Simulation summary

r2SCAN+D3(BJ) gives GaIn3Se2S2 in R3m (under 3 GPa pressure) a volumetric change of -7.651 %.

r2SCAN+rVV10 predicts that PbO in Pnma (at 2 GPa) has a volumetric change of -5.932 %.

r2SCAN+D3(BJ) gives HfZrSnS6 in R3 (at 0.5 GPa) a volumetric change of -1.684 %.

DFT-PBEsol predicts that Ti2HfC3 in P-3m1 (under 10 GPa pressure) has a volumetric change of -4.528 %.

DFT-HSE06 gives Zn4HgTe5 in R3m (under 0.5 GPa pressure) a volumetric change of -1.058 %.

DFT-r2SCAN predicts that Co4Fe3Ge in P4/mmm (under 8 GPa pressure) has a volumetric change of -3.660 %.

DFT-r2SCAN gives TiAl3-type InPd3 (under 5 GPa pressure) a volumetric change of -2.843 %.

DFT-r2SCAN gives TiSiC2 in R3m (at 1.5 GPa) a volumetric change of -0.768 %.

r2SCAN+D3(BJ) predicts that Ga4Te3Se in P3m1 (under 6 GPa pressure) has a volumetric change of -13.14 %.

DFT-r2SCAN predicts that Mg2NF in I41/amd (under 5 GPa pressure) has a volumetric change of -4.191 %.

DFT-r2SCAN gives Zn2Mg3O5 in R-3m (under 6 GPa pressure) a volumetric change of -3.089 %.

DFT-r2SCAN predicts that TiHf2SiO8 in I-4m2 (under 9 GPa pressure) has a volumetric change of -3.658 %.

DFT-r2SCAN gives TiSi3C4 in P3m1 (at 5 GPa) a volumetric change of -2.278 %.

DFT-r2SCAN gives SnCdK2S4 in I-42m (under 6 GPa pressure) a volumetric change of -14.43 %.

DFT-r2SCAN predicts that wurtzite BeS (under 3 GPa pressure) has a volumetric change of -2.891 %.

DFT-r2SCAN predicts that In2AlNSb2 in P3m1 (at 2 GPa) has a volumetric change of -3.276 %.

DFT-r2SCAN gives Sn2Pb3SeTe4 in I4mm (under 1.5 GPa pressure) a volumetric change of -3.747 %.

DFT-PBEsol gives Al3PSb2 in P3m1 (under 1.5 GPa pressure) a volumetric change of -2.316 %.

r2SCAN+D3(BJ) predicts that W4S5Se3 in P3m1 (under 0.5 GPa pressure) has a volumetric change of -1.074 %.

DFT-r2SCAN gives Au2Ca2PSb in P3m1 (under 3 GPa pressure) a volumetric change of -4.946 %.

DFT-HSE06 gives Al5AsSb4 in R3m (under 6 GPa pressure) a volumetric change of -8.169 %.

DFT-r2SCAN predicts that BiZn4CsAs2 in P4/mmm (under 0.5 GPa pressure) has a volumetric change of -1.459 %.

HSE06+D3 predicts that CdAt2 in R-3m (under 1 GPa pressure) has a volumetric change of -6.053 %.

HSE06+D3 gives Cu2SnBr6 in R-3 (at 4 GPa) a volumetric change of -16.59 %.